DFT results

* Hf$_2$CB (No. 141): LDA formation energy -0.73 eV/atom
* SrZrAs2O8 (C2/m): HSE06 formation energy -2.28 eV/atom
* CrCu$_4$In (No. 216): GAM formation energy 0.00 eV/atom
* Mg$_2$ZnO$_3$ (No. 129): r2SCAN formation energy -2.55 eV/atom
* LuAgO (P4/nmm): SOGGA formation energy -1.97 eV/atom
* Al3InPAsSb2 (Amm2): r2SCAN+D3(BJ) formation energy -0.35 eV/atom
* Rb$_2$PbZnF$_6$ (No. 225): LAK (remark: doubtful: it includes the strain energy of another functional's geometry) formation energy -2.92 eV/atom
* Cd$_2$Hg$_2$SeTe$_3$ (No. 160): LDA formation energy -0.25 eV/atom
* Cs$_2$CaCdBi$_2$ (No. 115): N12 formation energy -0.43 eV/atom
* AlSb (No. 194): PET-MAD-S 1.6 (machine-learned potential) formation energy 0.02 eV/atom [experiment: AlSb (zincblende, F-43m): formation enthalpy = -50.4 kJ/mol (298.15 K)]
* LiScAuIn (No. 216): PET-OMat-S (machine-learned potential) formation energy -0.62 eV/atom
* Cd$_5$SSe$_2$Te$_2$ (No. 160): r2SCAN formation energy -0.67 eV/atom
* MgSnSeO$_6$ (No. 149): PBEsol formation energy -1.43 eV/atom
* YRh$_2$NiB (No. 123): optB88-vdW formation energy -0.76 eV/atom
* AgBO2 (C2/c): r2SCAN+D3(BJ) formation energy -1.60 eV/atom
* TaNb$_6$VSe$_4$ (No. 107): optB88-vdW (remark: doubtful: it includes the strain energy of another functional's geometry) formation energy -0.49 eV/atom
* K$_2$AgAuTe$_2$ (No. 187): MACE-MPA-0 (machine-learned potential) formation energy -0.69 eV/atom
* Ba$_2$LuPO$_6$ (No. 225): HSE06 formation energy -2.85 eV/atom
* BaCaZn (No. 107): PBEsol+SOC (remark: doubtful: it includes the strain energy of another functional's geometry) formation energy -0.11 eV/atom
* SrCaAg$_4$S$_4$ (No. 12): HSE06 formation energy -1.01 eV/atom
* LiAgF2 (R-3m): BEEF-vdW formation energy -2.08 eV/atom
* Mg$_3$La$_3$Cu$_2$AuZn$_3$ (No. 44): PET-OMat-S (machine-learned potential) formation energy -0.33 eV/atom
* SrRhCl$_6$ (No. 166): r2SCAN (remark: doubtful: it relaxed to a cell whose proportions differ from the given one's by over 8%) formation energy -1.41 eV/atom
* TiCuGa2 (P4/mmm): r2SCAN-L formation energy -0.36 eV/atom